At the RPBE//rev-vdW-DF2 level, the elementary step CH3OH* → CH3* + OH* on Mo(110) at an O precoverage of 8.0 nm⁻² (cell cross-section 1.12 nm^2) (remark: not checked against measurements) shows a reaction energy (each species adsorbed separately) of -0.88 eV.
At the DFT-HSE06 level, the N_O defect near the interface of SiO2 with the polar faces of GaN (2.0 Å on the SiO2 side of interface 2 (N-face GaN(000-1)/a-SiO2), 1 Ga + 1 Si coordinated site) (remark: one site in one model; this method missed its lab check) shows a transition level above valence band of amorphous SiO2 (+1/0) of 2.56 eV, a transition level below conduction band of amorphous SiO2 (+1/0) of 4.92 eV, a transition level above valence band of GaN (0/-1) of 1.97 eV, a transition level below conduction band of GaN (0/-1) of 1.24 eV, a transition level above valence band of amorphous SiO2 (0/-1) of 3.01 eV and a transition level below conduction band of amorphous SiO2 (0/-1) of 4.46 eV.
At the rev-vdW-DF2 level, the reaction Ti(Cp)* + H* → Ti* + CpH* on Si/Ti-terminated C54-TiSi2(131) (axes a < b < c) (remark: this method missed its lab check; only an estimate, as no saddle converged) shows an activation barrier from the separately adsorbed reactants of 2.53 eV.
At the HSE06 on r2SCAN+rVV10 geometries level, NaCl-type AlN with 8.33% B and 8.33% Gd substitution on the cation sublattice (fully relaxed, single Al40B4Gd4N48 SQS) (remark: the same calculation in r2SCAN+rVV10 missed its lab check) shows an energy relative to the wurtzite phase of 362.1 meV per formula unit.
At the RPBE ΔSCF on r2SCAN+rVV10 geometries level, a Co atom (in C11H10Co2O5; bonded to 5 C, and to 2 Co of the surface) of the adsorbed product of the step CCTBA → CO* + C11H10Co2O5* (CCTBA dissociates at its Co-C bond) on clean Co(0001) (at a coverage of 1.19/nm²) (remark: its lab check passed, but had no case like this; the product may have lower forms; less sure for a transition metal in a compound) shows a core-level Co 2p3/2 binding-energy shift (relative to the substrate's own line) of 0.82 eV.
According to HSE06 on r2SCAN geometries, an In atom (bonded to 4 O; 3.56 Å from the defect) at an O vacancy with one H 2.6 Å away (charge -1; as H on metal; the missing O was bonded to 3 In and 1 Ga; the metals nearest to the vacant site are In at 1.7 Å, Ga at 2.2 Å, In at 2.2 Å, Ga at 2.5 Å and Ga at 3.5 Å) in amorphous In-Ga oxide (In:Ga = 2:1) (remark: such values missed their lab check, which had only other elements; a learned potential made the glass; metals trap two of the electrons, and in HSE06 such forms are almost never as stable as charge +1) has a quadrupole coupling C_Q of ¹¹⁵In of 98 MHz.
According to RPBE on r2SCAN geometries, vacancy-assisted zirconium migration in cubic trinickel silicide in Pm-3m, no. 221 (Ni-site substitutional–vacancy pair, vacancy also on the Ni site) (remark: not checked against measurements; activation energies built on it missed their lab check) has a migration barrier (in all three dimensions) of 1.11 eV and a top of the highest hop in which the guest moves (above the lowest guest-vacancy pair) of 1.11 eV.
At the PBEsol on rescaled r2SCAN geometries level, an additional C atom in a-Ti47N33O20 (one supercell, lowest-energy site, neighbors Ti 2.04, Ti 2.08, Ti 2.11, Ti 2.13, Ti 2.18, Ti 2.29 Å, no zero-point energy) (remark: not checked against measurements; a site's energy may be too low, if the glass itself settled; a most stable site has a host atom moved to another place, and a lower one may have been missed; a learned potential made the glass) shows a solution energy at the most stable site (per atom, from diamond) of -1.06 eV.
At the RPBE ΔSCF on r2SCAN+rVV10 geometries level, a surface Cu atom (bonded to 8 Cu, and to Zn of the adsorbate; level with the adsorbate-free surface's top heavy atom; one of 4 alike) beside the adsorbed product of the step ZnEt2 → ZnEt* + Et* on clean Cu(100) (at a coverage of 0.99/nm²) (remark: its lab check passed, but had no case like this; the product may have lower forms) shows a core-level Cu 2p3/2 binding energy (from the Fermi level, calibrated to one measured line) of 932.65 eV and a core-level Cu 2p3/2 binding-energy shift (relative to the substrate's own line) of -0.16 eV.
According to r2SCAN+rVV10, titanium at an interstitial site in cristobalite-like germanium diselenide in I-42d, no. 122 (remark: a lower state may be missing; the spin is unsure) has a local moment on the Ti atom (charge +3, in its PAW sphere) of 0.90 μB, a local moment on the Ti atom (charge +2, in its PAW sphere) of 1.43 μB, a local moment on the Ti atom (charge 0, in its PAW sphere) of 1.39 μB, a local moment on the Ti atom (charge -1, in its PAW sphere) of 0.85 μB and a local moment on the Ti atom (charge -3, in its PAW sphere) of 0.71 μB.
At the PBEsol ΔSCF on r2SCAN+rVV10 geometries level, a Mo atom (bonded to 2 O and 2 Cl, and to O of the surface) of intact adsorbed MoO2Cl2 on La2O3(0001) (hexagonal phase, clean surface) (at a coverage of 0.83/nm²) (remark: not checked against measurements; a little less sure, as it converged slowly; less sure for a transition metal in a compound) shows a core-level Mo 3d5/2 binding-energy shift (relative to Mo bonded to 2 O and 2 Cl in gaseous MoO2Cl2) of -2.66 eV.
At the PBEsol on r2SCAN geometries level, Mg migration by the vacancy mechanism in NbB2 in P6/mmm (on Nb's site, paired with a vacancy of Nb) (remark: not checked against measurements; activation energies built on it missed their lab check) shows a migration barrier (within the (001) plane) of 6.52 eV, a upper bound on the migration barrier (in all three dimensions) of 8.88 eV and a top of the highest hop in which the guest moves (above the lowest guest-vacancy pair) of 2.89 eV.
According to DD-RSH-CAM, substitutional niobium on the arsenic site in monoclinic arsenic selenide in C2/m, no. 12 (Wyckoff position 4i, 6-fold coordinated by Se, average bond length 2.68 Å) (remark: less sure for a partly filled d or f shell; a charge may not be stable; this method missed its lab check) has a transition level above valence band (+2/+1) of 0.52 eV, a transition level below conduction band (+2/+1) of 0.42 eV, a transition level above valence band (+1/0) of 0.68 eV, a transition level below conduction band (+1/0) of 0.26 eV, a transition level above valence band (0/-1) of 0.77 eV and a transition level below conduction band (0/-1) of 0.16 eV.
According to DFT-HSE06, interstitial nickel diffusion in tetragonal hafnium silicate in I4_1/amd, no. 141 (path: the lowest for long-range travel along one line, charge 0) (remark: not checked against measurements) has a lowest principal value of the saddle's elastic dipole less the ground state's orientation average (positive if it expands the crystal) of -1.7 eV, a middle principal value of the saddle's elastic dipole less the ground state's orientation average (positive if it expands the crystal) of -1.2 eV and a highest principal value of the saddle's elastic dipole less the ground state's orientation average (positive if it expands the crystal) of 2.2 eV.
At the DLPNO-CCSD(T)/CBS//B3LYP-D4 plus ωB97M-V/SMD solvation level, the aqueous cleavage of the Si-H bond of Si(SiH3)3-H (a cluster model of silicon) by F⁻ (4 further explicit waters, etchant at 1 mol/L, associative path) (remark: this method missed its lab check) shows a Gibbs energy of the reactant complex relative to the separated reactants (25 °C) of 31.5 kJ/mol, a Gibbs energy of the first transition state relative to the separated reactants (Si-F forms, 25 °C) of 69.8 kJ/mol, a Gibbs energy of the intermediate relative to the separated reactants (adduct, 25 °C) of 64.4 kJ/mol, a Gibbs energy of the second transition state relative to the separated reactants (Si-H breaks and H transfer, 25 °C) of 131.4 kJ/mol and a Gibbs energy of the product complex relative to the separated reactants (25 °C) of 14.0 kJ/mol.
At the optB86b-vdW on r2SCAN geometries level, Ir migration by the vacancy mechanism in Ti2N in P42/mnm (on Ti's site, paired with a vacancy of Ti) (remark: the same calculation in r2SCAN missed its lab check) shows an activation energy of diffusion at a fixed vacancy concentration of 1.67 eV.
At the r2SCAN on HSE06 geometries level, a defect pair of nitrogen at an interstitial site and substitutional titanium on the hafnium site in monoclinic hafnia in P2_1/c, no. 14 (charge +2, spin 1/2, about C1 symmetry, nucleus: Hf with 7 O at 2.06 to 2.28 Å and 1 N at 2.43 Å, 2.43 Å from the atom with the most spin) (remark: the isotropic part lacks core polarization) shows an isotropic ¹⁷⁷Hf hyperfine coupling a of -8.15 MHz and an axial ¹⁷⁷Hf hyperfine coupling b (A∥ = a + 2b) of -0.67 MHz.
At the PBEsol ΔSCF on r2SCAN geometries level, a defect pair of a boron-on-nitrogen antisite and substitutional aluminum on the boron site in h-boron nitride (at the measured lattice, charge 0, atom: B with 2 B at 1.56 Å and 1 Al at 2.09 Å, part of the defect) (remark: such values missed their lab check, which had only other elements) shows a core-level B 1s binding-energy shift (relative to the perfect crystal) of -2.57 eV.
According to r2SCAN+rVV10, a free-standing (101) slab of tetragonal (P42/nmc) ZrO2 with 6 cation layers (indexed using lattice constants 3.6 × 3.6 × 5.2 Å, uncoated, 1 V_O and 1 Zr-site Sr per lateral cell of 45 Å², dopants confined to the second cation plane from the top) (remark: not checked against measurements) has a mean change on doping in the bond vectors of cation layer 1 (counted from the face near the dopants) of 0.54 Å, a mean change on doping in the bond vectors of cation layer 2 (counted from the face near the dopants) of 0.40 Å, a mean change on doping in the bond vectors of cation layer 3 (counted from the face near the dopants) of 0.14 Å, a mean change on doping in the bond vectors of cation layer 4 (counted from the face near the dopants) of 0.04 Å, a mean change on doping in the bond vectors of cation layer 5 (counted from the face near the dopants) of 0.02 Å and a mean change on doping in the bond vectors of cation layer 6 (counted from the face near the dopants) of 0.02 Å.
At the r2SCAN+rVV10 level, a free-standing (101) film of 6 cation layers cut from tetragonal (P42/nmc) HfO2 (indexed on a 3.6 × 3.6 × 5.2 Å cell, bare, doped with 2 In for Hf and 1 O vacancy per 45 Å² cell, dopants in the outermost cation layer) (remark: not checked against measurements; includes the doped film's leaving its phase) shows a mean change on doping in the bond vectors of cation layer 1 (counted from the face near the dopants) of 0.51 Å, a mean change on doping in the bond vectors of cation layer 2 (counted from the face near the dopants) of 0.51 Å, a mean change on doping in the bond vectors of cation layer 3 (counted from the face near the dopants) of 0.50 Å, a mean change on doping in the bond vectors of cation layer 4 (counted from the face near the dopants) of 0.49 Å, a mean change on doping in the bond vectors of cation layer 5 (counted from the face near the dopants) of 0.50 Å and a mean change on doping in the bond vectors of cation layer 6 (counted from the face near the dopants) of 0.48 Å.
According to r2SCAN ΔSCF on r2SCAN+rVV10 geometries, a surface Ti atom (bonded to 5 N, and to O of the adsorbate; level with the adsorbate-free surface's top heavy atom) beside intact adsorbed WOCl4 on bare TiN(100) (coverage 0.86 per nm²) (remark: its lab check passed, but had no case like this) has a core-level Ti 2p3/2 binding-energy shift (relative to the substrate's own line) of 0.28 eV, an initial-state part of the Ti 2p3/2 shift (relative to the substrate's own line) of 0.31 eV and a final-state (screening) part of the Ti 2p3/2 shift (relative to the substrate's own line) of -0.03 eV.
At the HSE06-D3(BJ)//r2SCAN+rVV10 level, the reaction O-H* + TiCl4 → O-TiCl3* + HCl (first ligand exchange) on hydroxylated monoclinic ZrO2(-111), with 2.3 terminal OH, 2.3 bridging OH and 2.3 H2O per nm² (1.33 nm² cell) shows a calculated gap of the thin slab with its surface states (before the step) of 5.58 eV, a highest occupied level of the slab (before the step, relative to vacuum) of -7.37 eV and a lowest unoccupied level of the slab (before the step, relative to vacuum) of -1.79 eV.
According to r2SCAN-D4/SMD//B3LYP-D4, the Si–Si cleavage step in silicon wet etching by aqueous OH⁻ with N(CH3)4⁺ (cluster model SiHF2-SiH3) (3 additional explicit water molecules, 1 M preassociated etchant, associative pathway) (remark: this method missed its lab check; no saddle was found, so a constrained structure stands in for it) has a Gibbs energy of the first transition state relative to the separated reactants (Si-O forms, 25 °C) of 25.6 kJ/mol.
According to HSE06-D3(BJ)//r2SCAN+rVV10 with a CCSD(T) cluster correction, the reaction O-SiMe(NMe2)2* + NH3 → O-SiMe(NH2)(NMe2)* + HNMe2 (co-reactant's ligand exchange; following O-H* + SiMe(NMe2)3 → O-SiMe(NMe2)2* + HNMe2; the grafted Si is bonded to one O of the surface) on α-cristobalite SiO2(101) with 4.9 single silanols per nm² (1.63 nm² cell) (remark: r2SCAN+rVV10 missed its lab check on barriers; a higher saddle may lie on the way; a lower path may exist) has an activation barrier (from the adsorbed state) of 1.86 eV, a transition-state energy (relative to the separated reactants) of 1.20 eV and a reverse barrier (from the adsorbed products) of 1.53 eV.
According to DFT-PBEsol, the band of the rock of GeH3 bonded to Si (mixed with the motion of the slab's own bonds; 4 modes per cell) at the reacting site after the step Ge2H6(g) → GeH3* + GeH3* (at two top atoms that face each other across a trough (bare Si and bare Si)) on otherwise H-covered Si(110) (1.3 nm² cell) (remark: the product may have lower forms; less sure, as it couples to atoms that were held) has a harmonic wavenumber (intensity-weighted mean) of 455 cm-1.
At the optB88-vdW//rev-vdW-DF2 level, C6H6 on Si/Ti-terminated Ti5Si3(0001) (remark: the same calculation in rev-vdW-DF2 missed its lab check on binding energies; the program warned about an electronic state) shows a harmonic free energy of adsorption at 10 Pa (200 °C) of -0.59 eV, a harmonic free energy of adsorption at 10 Pa (300 °C) of -0.33 eV and a harmonic free energy of adsorption at 10 Pa (400 °C) of -0.08 eV.
According to DFT-HSE06, an interstitial H defect in the near-interface region of a HfO2/SiO2/Si0.75Ge0.25(001) stack with the Si0.75Ge0.25 strained to match Si (0.0 Å into the Si0.75Ge0.25 from interface 1, the upper (001) face of Si0.75Ge0.25 against SiO2, bonded to 1 Ge + 1 Si at charge +1, bonded to 1 Si at charge -1) (remark: one site in one model; this method missed its lab check; includes rebonding) has a vertical level above valence band of Si0.75Ge0.25 (charge 0 to -1) of 1.19 eV, a relaxation energy after the vertical transition (charge 0 to -1) of 0.49 eV and a mass-weighted displacement ΔQ between the charge states (0/-1) of 7.4 amu^½ Å.
At the RPBE//r2SCAN+rVV10 level, the etch reaction ScF3(s) + 2 NH3(g) → ScF(NH2)2(g) + 2 HF(g) of bulk ScF3 crystal in Pm-3m (remark: only r2SCAN+rVV10 has a lab check's verdict) shows an overall reaction energy per atom removed of 5.12 eV.
At the harmonic transition-state theory on optB88-vdW//rev-vdW-DF2 level, the elementary step Mo(HCl)(NH2)Cl4* → Mo(NH2)Cl4* + HCl* on the Mo/N termination of β-Mo2N(001) (remark: the same calculation in rev-vdW-DF2 missed its lab check on barriers) shows a log10 of the forward rate constant in s⁻¹ (200 °C) of 12.3, a log10 of the forward rate constant in s⁻¹ (300 °C) of 12.4, a log10 of the forward rate constant in s⁻¹ (400 °C) of 12.5 and a log10 of the backward rate constant in s⁻¹ (300 °C, per site at unit coverages) of -7.0.
At the HSE06 on r2SCAN+rVV10 geometries level, polar orthorhombic (Pca21) HfO2 with Sr on 3.12% of the cation sites and Ta on 6.25% of the cation sites (stress-free, one quasi-random Hf29Ta2SrO64 cell) (remark: not checked against measurements) shows a calculated band gap (counting any defect levels) of 5.29 eV.
According to DFT-PBEsol, the band of the symmetric Ru-Si stretch of Si bonded to three Ru (one mode per cell) at the reacting site after the step SiH2Cl* → SiH2* + Cl* (earlier: SiH2Cl2 dissociates at its bond to Cl) on clean Ru(0001) (supercell cross-section 1.0 nm²) (remark: two H had left the Si atom beforehand, which the equation doesn't show; the product may have lower forms) has a mean length of the stretching bonds of 2.348 Å.
According to LAK on r2SCAN geometries, heavily magnesium-doped 4H-SiC (P6_3mc) with 1.56% carbon-site substitution (7.6×10²⁰ cm⁻³) (neutral dopants in a periodic cell, on a hexagonal site adjacent to 4 Si, pure-host r2SCAN lattice, site symmetry m, spin-orbit coupling excluded) (remark: not checked against measurements; another form is close in energy, and other methods may prefer it) has a shift on doping of the lowest level into which the conduction band edge splits (minority spin) of -1.596 eV, a spectral weight of the lowest level into which the conduction band edge splits (minority spin) of 8 %, a shift on doping of the second-lowest level into which the conduction band edge splits (minority spin) of 0.042 eV, a spectral weight of the second-lowest level into which the conduction band edge splits (minority spin) of 60 %, a shift on doping of the third-lowest level into which the conduction band edge splits (minority spin) of 0.160 eV and a spectral weight of the third-lowest level into which the conduction band edge splits (minority spin) of 8 %.